First-principles data

crystal  case  method  remark  result
H3PO4-assisted Si-O hydrolysis step in aqueous etching of SiO2 (modeled by the Si(OH)3-OSi(OH)F2 cluster)  associative pathway, 3 additional explicit waters, etchant concentration 1 mol/L  LC-ωPBE-D3(BJ)/SMD//B3LYP-D4  this method missed its lab check; the change with temperature is unreliable  per-bond log10 TST rate (rate in s⁻¹) for 1 M etchant at T = 80 °C 0.9; per-bond log10 TST rate (rate in s⁻¹) for 1 M etchant at T = 160 °C 0.7
H3PO4 attack on an In(OH)2(H2O)-NH2 cluster representing InN with In–N bond rupture in aqueous medium  3 extra explicit H2O, [etchant] = 1 M, incoming ligand coordinates to the metal first  LC-ωPBE-D3(BJ)/SMD//B3LYP-D4  this method missed its lab check; the change with temperature is unreliable; the metal has fewer neighbors than in many solids, so may react far more easily than its film; the metal may hold too few waters; ωB97M-V's barriers on metals are below measured ones  per-bond log10 TST rate (rate in s⁻¹) for 1 M etchant at T = 80 °C 4.2; per-bond log10 TST rate (rate in s⁻¹) for 1 M etchant at T = 160 °C 6.0
WO2(OH)–OWO2OH + H3O⁺(aq) (W–O acid hydrolysis, WO3 cluster model)  3 extra explicit H2O, [etchant] = 1 M, hydrolysis pathway  ωB97M-V/C-PCM//B3LYP-D4  this method missed its lab check; the change with temperature is unreliable; the metal has fewer neighbors than in many solids, so may react far more easily than its film; the metal may hold too few waters; ωB97M-V's barriers on metals are below measured ones; forms with a further bridge, which can be much lower, were left out  per-bond log10 TST rate (rate in s⁻¹) for 1 M etchant at T = 80 °C 3.9; per-bond log10 TST rate (rate in s⁻¹) for 1 M etchant at T = 160 °C 5.5
SiHF-Si bond along an edge of a ten-atom silicon cage with H caps, as on Si(100), under aqueous peracetic acid/HF oxidation  multi-step oxidation pathway, 3 extra explicit waters, 1 mol L⁻¹ pre-associated etchant  ωB97M-V/C-PCM//B3LYP-D4  this method missed its lab check; the change with temperature is unreliable  per-bond log10 TST rate (rate in s⁻¹) for 1 M preassociated etchant at T = 80 °C -1.2